crystal & space group & theory & QS of ⁵⁷Fe [mm/s] \\
\hline
orthorhombic CsFeO$_4$ & Pnma & r2SCAN meta-GGA & 1.49 \\